Calculated properties

monazite-type praseodymium orthovanadate was studied in r²SCAN, where its average Bader volume of Pr equals 16.7 Å3, its average Bader volume of V equals 7.3 Å3 and its average Bader volume of O equals 14.4 Å3.
Within r²SCAN, tetragonal La9MgIn2 (P4/mmm) is found to have an average Bader volume of La of 31.7 Å3, an average Bader volume of Mg of 30.7 Å3 and an average Bader volume of In of 40.9 Å3.
Tl3AgPu2O9 (P-3m1) was studied in r²SCAN+U, where its average Bader volume of Tl equals 25.2 Å3, its average Bader volume of Ag equals 16.6 Å3, its average Bader volume of Pu equals 13.1 Å3 and its average Bader volume of O equals 13.3 Å3.
Within r²SCAN, Y2NbC2 (C2/c) is found to have an average Bader volume of Y of 16.7 Å3, an average Bader volume of Nb of 20.3 Å3 and an average Bader volume of C of 16.8 Å3.
tetragonal Cs2TlCa2Cl7 (I4/mmm) was studied in r²SCAN+rVV10, where its average Bader volume of Cs equals 39.3 Å3, its average Bader volume of Tl equals 35.1 Å3, its average Bader volume of Ca equals 12.4 Å3 and its average Bader volume of Cl equals 34.3 Å3.
Sc2Pt4GaAl (P-3m1) was studied in r²SCAN, where its average Bader volume of Sc equals 10.4 Å3, its average Bader volume of Pt equals 23.9 Å3, its average Bader volume of Ga equals 13.1 Å3 and its average Bader volume of Al equals 6.7 Å3.
orthorhombic CsLaI4 (Cmc2_1) was studied in r²SCAN+rVV10, where its average Bader volume of Cs equals 41.6 Å3, its average Bader volume of La equals 23.2 Å3 and its average Bader volume of I equals 55.6 Å3.
monoclinic Ag3InAl (P2_1/c) was studied in r²SCAN, where its average Bader volume of Ag equals 18.9 Å3, its average Bader volume of In equals 19.2 Å3 and its average Bader volume of Al equals 13.8 Å3.
Within r²SCAN, monoclinic AgMgPdF6 (C2/c) is found to have an average Bader volume of Ag of 19.2 Å3, an average Bader volume of Mg of 4.5 Å3, an average Bader volume of Pd of 12.9 Å3 and an average Bader volume of F of 14.6 Å3.
Mn3C2 (R-3c) was studied in r²SCAN, where its average Bader volume of Mn equals 9.5 Å3 and its average Bader volume of C equals 9.7 Å3.
Ag4Au3 (C2/m) was studied in r²SCAN, where its average Bader volume of Ag equals 16.7 Å3 and its average Bader volume of Au equals 19.2 Å3.
Within r²SCAN, CuAgAu14 (Amm2) is found to have an average Bader volume of Cu of 12.1 Å3, an average Bader volume of Ag of 15.3 Å3 and an average Bader volume of Au of 17.7 Å3.
rhombohedral Ba6PtAu2Zn (R3) was studied in r²SCAN, where its average Bader volume of Ba equals 39.7 Å3, its average Bader volume of Pt equals 47.0 Å3, its average Bader volume of Au equals 49.5 Å3 and its average Bader volume of Zn equals 54.5 Å3.
Within r²SCAN, trigonal Cs3Ca2PbF9 (P-3m1) is found to have an average Bader volume of Cs of 34.3 Å3, an average Bader volume of Ca of 11.5 Å3, an average Bader volume of Pb of 20.5 Å3 and an average Bader volume of F of 16.6 Å3.
orthorhombic Zr2MnNi2 (Immm) was studied in r²SCAN, where its average Bader volume of Zr equals 15.3 Å3, its average Bader volume of Mn equals 15.2 Å3 and its average Bader volume of Ni equals 17.5 Å3.
orthorhombic Y2AuGe3 (Fmmm) was studied in r²SCAN, where its average Bader volume of Y equals 16.4 Å3, its average Bader volume of Au equals 26.6 Å3 and its average Bader volume of Ge equals 22.4 Å3.
Within r²SCAN, KRuAsO6 (P312) is found to have an average Bader volume of K of 20.8 Å3, an average Bader volume of Ru of 9.8 Å3, an average Bader volume of As of 6.4 Å3 and an average Bader volume of O of 15.2 Å3.
BiAuSeS (R3m) was studied in r²SCAN+rVV10, where its average Bader volume of Bi equals 23.2 Å3, its average Bader volume of Au equals 36.2 Å3, its average Bader volume of Se equals 31.7 Å3 and its average Bader volume of S equals 28.0 Å3.
Within r²SCAN+rVV10, monoclinic Rb3Sc2CrTe6 (C2/m) is found to have an average Bader volume of Rb of 29.1 Å3, an average Bader volume of Sc of 12.0 Å3, an average Bader volume of Cr of 13.0 Å3 and an average Bader volume of Te of 44.6 Å3.
Within r²SCAN+U, triclinic Pu2Te4O11Cl2 (P-1) is found to have an average Bader volume of Pu of 16.0 Å3, an average Bader volume of Te of 20.1 Å3, an average Bader volume of Cl of 32.6 Å3 and an average Bader volume of O of 16.1 Å3.
orthorhombic Ba10Ta10O21N9 (Pmmm) was studied in r²SCAN, where its average Bader volume of Ba equals 21.0 Å3, its average Bader volume of Ta equals 9.5 Å3, its average Bader volume of O equals 12.4 Å3 and its average Bader volume of N equals 13.9 Å3.
orthorhombic Mn5Co (Cmmm) was studied in r²SCAN, where its average Bader volume of Mn equals 13.4 Å3 and its average Bader volume of Co equals 14.6 Å3.
B2 SmTl was studied in r²SCAN, where its average Bader volume of Sm equals 22.2 Å3 and its average Bader volume of Tl equals 34.1 Å3.
Within r²SCAN+rVV10, Ba6S5F (C2/m) is found to have an average Bader volume of Ba of 28.4 Å3, an average Bader volume of S of 35.8 Å3 and an average Bader volume of F of 20.3 Å3.